Computed values

Compound; Symmetry; Method; Elastic constant (C11) [GPa]; Elastic constant (C12) [GPa]; Elastic constant (C13) [GPa]; Elastic constant (C22) [GPa]; Elastic constant (C23) [GPa]; Elastic constant (C33) [GPa]
Ag₂ZnSnTeS₃; Cm; r²SCAN+rVV10 and r²SCAN; 90.2; 30.1; 54.3; 89.2; 48.0; 81.9